{"formula": "SrHfO3 perovskite", "case": "(111) film at -2% biaxial strain, space group P21/c, pseudocubic axes a ≤ b ≤ c, single domain at 0 K and fixed strain", "xc": "DFT-LDA", "remark": "not checked against measurements", "static relative permittivity ε_r (lowest principal value)": 23.0, "intermediate principal static dielectric constant": 23.8, "largest principal zero-frequency dielectric constant": 27.8}
{"formula": "the reaction Ti(NH)F* → TiF* + NH* on N/Ti-terminated TiN(100)", "xc": "harmonic transition-state theory on optB88-vdW//rev-vdW-DF2", "remark": "the same calculation in rev-vdW-DF2 missed its lab check on barriers", "log10 of the forward rate constant in s⁻¹ at 200 °C": -16.0, "log10 of the forward rate constant in s⁻¹ at 300 °C": -10.9, "log10 of the forward rate constant in s⁻¹ at 400 °C": -7.3, "log10 of the reverse rate constant in s⁻¹ at 300 °C, per site at unit coverages": 9.1}
{"formula": "vitreous Si2N2O", "case": "reaction Si-N + H2 → Si-H + H-N of one molecule with one Si-N bond, at one 1.75 Å bond picked as typical, with the attacked Si bonded to 1 O and 3 N, and the leaving N to 3 Si at angles of 119° and 132° to the bond", "xc": "r²SCAN+rVV10", "remark": "a learned potential made the glass; other bonds change too; the highest of 2 saddles", "zero-point correction to E_TS, with the free gas and the empty glass as reference [eV]": 0.17}
{"formula": "B3-type AlN with Ga at 50% cation-site occupancy", "case": "stress-free, one quasi-random Al24Ga24N48 cell", "xc": "DFT (PBEsol)", "a [Å]": 4.437}
{"formula": "gaseous Sr(O2CH)2⁻", "case": "doublet, anion of: bis(formato)strontium", "xc": "ωB97X-D3(BJ)", "Sr–O interatomic distance (central atom to ligand) [Å]": 2.523, "O-Sr-O bond angle (min.) [deg]": 52, "maximum O-Sr-O angle [deg]": 125}
{"formula": "decomposition of adsorbed Ta(NH3)Br to adsorbed Ta(NH3) and adsorbed Br on the nitrogen-terminated (10-11) face of ε-TaN", "xc": "harmonic transition-state theory on r²SCAN+rVV10//rev-vdW-DF2", "remark": "the same calculation in rev-vdW-DF2 missed its lab check on barriers", "log10 of the forward rate constant in s⁻¹ at 200 °C": 9.7, "log10 of the forward rate constant in s⁻¹ at 300 °C": 10.3, "log10 of the forward rate constant in s⁻¹ at 400 °C": 10.7, "log10 of the reverse rate constant in s⁻¹ at 300 °C, per site at unit coverages": 10.6}
{"formula": "clean Ru(0001) surface", "case": "reaction Ru(tmm)(CO)3 → C7H5O3Ru* + H* (by C-H scission; Ru(tmm)(CO)3 = tricarbonyl(trimethylenemethane)ruthenium) at a full inhibitor layer of ethanethiol (bound by EtSH → C2H5S* + ½ H2; 6.3 per nm²), less one molecule per cell,, 1.57 nm² cell", "xc": "r²SCAN+rVV10", "remark": "not checked against measurements; the inhibitors move aside, over an unknown barrier", "adsorbed-product state energy with respect to the isolated reactants [eV]": 0.47}
{"formula": "monoclinic HfO2", "sg": "P21/c", "case": "Ta_Hf, charge +1, no free-carrier scattering, 1e20 defects/cm³, averaged over directions", "xc": "r²SCAN + T-matrix and Boltzmann transport", "remark": "this method missed its lab check on dopants that give free carriers; the defect's scattering is probably a little low; the change in the bonds probably reaches beyond the atoms calculated; the host's anharmonic force constants fit less well than usual", "k_L (T = 200 K) [W/m-K]": 20.9, "k_L (T = 400 K) [W/m-K]": 9.36, "k_L (T = 600 K) [W/m-K]": 6.25}
{"formula": "isolated Na⁰–I⁰ atom pair", "case": "lowest electronic state found, head-on collision, by centre-of-mass energy", "xc": "scalar-relativistic r²SCAN", "remark": "not checked against measurements", "closest-approach distance at 1 eV [Å]": 1.911, "closest-approach distance at 3 eV [Å]": 1.809, "closest-approach distance at 10 eV [Å]": 1.588, "closest-approach distance at 30 eV [Å]": 1.299, "closest-approach distance at 100 eV [Å]": 1.001, "closest-approach distance at 300 eV [Å]": 0.766}
{"formula": "α-cristobalite SiO2(101) slab with 4.9 single Si–OH groups per square nanometer of surface", "case": "reaction O-GaMe2* + O → O-GaMe(CH2)* + OH (hydrogen abstraction by a radical; following O-H* + GaMe3 → O-GaMe2* + CH4; the grafted Ga is bonded to one O and one OH of the surface), 1.63 nm² cell", "xc": "r²SCAN+rVV10", "remark": "no other adsorption site was searched", "ZPE correction to the pre-reaction adsorption energy [eV]": 0.03}
{"formula": "process Mo(NH3)F5(a) → Mo(NH2)(HF)F4(a) on a β-Mo2N(001) slab terminated by Mo/N", "xc": "harmonic transition-state theory on rev-vdW-DF2", "remark": "this method missed its lab check on barriers; a reactant or product has no intact minimum; further bonds break past the saddle", "log10 of the forward rate constant in s⁻¹ at 200 °C": 7.7, "log10 of the forward rate constant in s⁻¹ at 300 °C": 8.7, "log10 of the forward rate constant in s⁻¹ at 400 °C": 9.4}
{"formula": "the gas-phase reaction TiEt4 + NH3 → TiEt3(NH2) + C2H6", "xc": "r²SCAN-D4//PBE0-D3(BJ)", "remark": "not checked against measurements", "ΔH_298K for the reaction [kJ/mol]": -116.3}
{"formula": "the aqueous cleavage of the Si-O bond of Si(OH)2-O in the ring Si(OH)2O(SiH2O) (a cluster model of strained SiO2) by HF", "case": "3 further explicit waters, etchant at 1 mol/L, associative path", "xc": "ωB97M-V/C-PCM//B3LYP-D4", "remark": "this method missed its lab check", "Gibbs free energy of activation ΔG‡ at 25 °C for the greatest climb from the reactants or any previously reached minimum [kJ/mol]": 33.8, "log10 of the Eyring rate constant per bond (s⁻¹) at 25 °C and 1 M etchant": 6.9}
{"formula": "bond scission of adsorbed SiClN(CH3)2 that gives N(CH3)2* and SiCl* on the Si-terminated (110) surface of Mo3Si", "xc": "rev-vdW-DF2", "remark": "not checked against measurements", "reaction energy at infinite separation of the adsorbed species [eV]": 0.33}
{"formula": "hexagonal La2O3", "sg": "P-3m1", "case": "(H_i–H_i) defect complex, charge +2, at a 4-fold site of O, C1 but nearly Cs symmetry, local vibrational mode: the 3rd highest of 6, a bend or wag of H across its bond to O", "xc": "r2SCAN meta-GGA", "harmonic isotopic wavenumber shift for H → D substitution at both H sites of the defect [1/cm]": -343.6, "ν(H)/ν(D) (harmonic, H → D at both defect H atoms)": 1.402}
{"formula": "amorphous In-Ga-Zn oxide (In:Ga:Zn = 5:1:6)", "case": "O atom (neighbours Zn at 1.93 Å (which has 4 O), Zn at 1.94 Å (5 O), Zn at 1.94 Å (4 O), Zn at 2.10 Å (5 O)), defect-free, quenched sample 1", "xc": "r2SCAN meta-GGA", "remark": "not checked against measurements; a learned potential made the glass", "O 1s binding energy shift without final-state effects, relative to the O average in the defect-free film [eV]": -0.14}
{"formula": "amorphous In-Ga-O with In:Ga = 2:1", "case": "Ga atom (bonded to 4 O at 1.82 to 1.90 Å), defect-free, quenched sample 1", "xc": "r2SCAN meta-GGA", "remark": "such values missed their lab check; a learned potential made the glass", "⁷¹Ga quadrupole coupling constant (C_Q) [MHz]": 15.9, "quadrupolar asymmetry": 0.80}
{"formula": "lanthanum-doped HfO2/SiO2 on (001) silicon", "case": "O atom (bonded to 4 Hf at 2.16 to 2.44 Å; 5.3 Å into the amorphous HfO2 from the SiO2/HfO2 interface nearest the channel's lower face) in a stack", "xc": "HSE06 ΔSCF", "remark": "atoms' shifts narrowly missed their lab check; one small model of the interface; includes this model's interface dipole", "O 1s core-level shift (CLS) from the average BE inside the amorphous SiO2 covering the channel's upper face [eV]": -1.75}
{"formula": "cyclic CH(CH3)CH2CH2CH2CH2CH2 adsorbed on the Mo(110) surface", "xc": "detailed balance with unit sticking on optB88-vdW//rev-vdW-DF2", "remark": "the same calculation in rev-vdW-DF2 missed its lab check on binding energies", "log10 of the thermal desorption rate constant k_des in s⁻¹ at 200 °C": 7.2, "log10 of the thermal desorption rate constant k_des in s⁻¹ at 300 °C": 8.8, "log10 of the thermal desorption rate constant k_des in s⁻¹ at 400 °C": 9.8}
{"formula": "GaN", "sg": "P63mc", "case": "S on N's site at the inversion domain boundary of the type IDB* on (10-10), charge +1", "xc": "HSE06 on r²SCAN geometries", "remark": "not checked against measurements", "E_seg at the site nearest the fault plane, negative for binding [eV]": 0.051, "segregation energy at the lowest-energy site near the fault (negative = bound) [eV]": -0.068}
{"formula": "clean W(100) surface", "case": "one impact of a neutral 15 eV He atom, incident along the normal, on a line that passes 0.70 Å from W at the top and 1.57 Å from W 1.5 Å below the top, slab at 0 K, at the moment of the greatest force on the projectile", "xc": "PBEsol on r²SCAN geometries", "remark": "not checked against measurements; one trajectory, not a mean", "potential energy referenced to the undisturbed surface and a distant projectile [eV]": 9.67}
{"formula": "N-decorated Σ13 [-111](431) symmetrical tilt boundary in fcc copper", "case": "1.02 solute atoms per nm²", "xc": "RPBE", "remark": "the same calculation in r2SCAN missed its lab check", "energy change on moving the solute from its most stable bulk Cu site to the most stable segregation site (negative if bound) [eV]": -0.55}
{"formula": "the gas-phase dissociative ionization e⁻ + GeMe3(SMe) → GeMe3 + SMe⁺ + 2 e⁻", "xc": "ωB97M-V//ωB97X-D3(BJ)", "remark": "not checked against measurements", "0 K thermochemical threshold energy [eV]": 12.56}
{"formula": "a free-standing (112) film of 8 cation layers cut from tetragonal (P42/nmc) ZrO2", "case": "indexed on a 3.6 × 3.6 × 5.2 Å cell, with 1 HF taken up on each face per 37 Å² cell", "xc": "one-shot HSE06 on r²SCAN+rVV10 orbitals and geometries", "remark": "not checked against measurements", "total energy of the corresponding bulk phase relative to the bulk m-phase (P21/c) [meV per cation]": 96.6}
{"formula": "corundum-type Ga2O3", "case": "Nb_Ga", "xc": "r2SCAN meta-GGA", "d_NN(Nb–O) at q = +2 [Å]": 1.90, "Nb off-site displacement, q = +2 [Å]": 0.00}
{"formula": "gas-phase dissociation SiH3(NsBu2) → SiH3 + NsBu2", "xc": "B2GP-PLYP-D3(BJ)//ωB97X-D3(BJ)", "remark": "not checked against measurements", "dissociation energy at 0 K [eV]": 3.69}
{"formula": "first transition state in the aqueous cleavage of the Al-O bond of Al(OH)2(H2O)-OSi(OH)3 (a cluster model of a silicate of Al) by NH3", "case": "3 further explicit waters, etchant at 1 mol/L, a path on which the metal first binds the new group; at this point: Al-N forms", "xc": "B3LYP-D4/C-PCM", "interatomic distance r(Al-O) for the bond to the departing group [Å]": 1.746, "absolute value of the imaginary frequency [1/cm]": 143, "forming Al–N bond distance [Å]": 3.022, "entering group–reaction centre–leaving group angle [deg]": 81}
{"formula": "an O vacancy near the interface of orthorhombic Hf0.5Zr0.5O2(100) on amorphous SiO2", "case": "5.0 Å into the amorphous SiO2 from interface 1, total charge 0, reaction: Si-Si + H2O → Si-OH + H-Si", "xc": "HISS", "remark": "one path at one site in one model; may include a change elsewhere in the stack; the start differs between HSE06 and r2SCAN; not checked against measurements", "initial-state energy, E_IS, with the lone neutral site and H2O in the gas phase as the energy zero [eV]": -0.27}
{"formula": "hydroxylated α-Al2O3(0001) surface with 15.3 bridging OH groups per nm²", "case": "ordered monolayer of the silanetriol C12H25F3O3Si (O-H* + R-Si(OH)3 → O-Si(OH)2R* + H2O, R = 12,12,12-trifluorododecyl), 3.41 molecules per nm², 2 per cell", "xc": "optB88-vdW on rev-vdW-DF2 geometries", "remark": "not checked against measurements; the silanes aren't cross-linked", "grafting energy per molecule from the vapour onto the ungrafted surface (favourable when negative) [eV]": -1.91}
{"formula": "polar Pca2₁ ZrO2 containing Sr on 3.12% of cation sites together with compensating O-site vacancies on 1.56% of O sites", "case": "(111) film at -1% biaxial strain, one quasi-random Zr31SrO63 cell", "xc": "DFT-LDA", "remark": "not checked against measurements", "a [Å]": 5.201, "b-axis lattice parameter [Å]": 5.004, "unit-cell edge c [Å]": 5.036}
{"formula": "CCHCHCHC* on ScSi(010) (Sc/Si termination, cell with c < a < b)", "xc": "RPBE//rev-vdW-DF2", "remark": "the same calculation in rev-vdW-DF2 missed its lab check", "E_f (vs. CH4(g), H2(g)) [eV]": 7.37}
{"formula": "gaseous HfBr3", "case": "10 Pa in 100 Pa of N2", "xc": "unimolecular rate theory on PBE0-D3(BJ)", "remark": "the same calculation in ωB97M-V missed its lab check on main-group rates", "common logarithm of the upper bound to the total one-step unimolecular thermal decomposition rate in s⁻¹ at 100 °C": -46.5, "common logarithm of the upper bound to the total one-step unimolecular thermal decomposition rate in s⁻¹ at 200 °C": -33.9, "common logarithm of the upper bound to the total one-step unimolecular thermal decomposition rate in s⁻¹ at 300 °C": -25.8, "common logarithm of the upper bound to the total one-step unimolecular thermal decomposition rate in s⁻¹ at 400 °C": -20.2}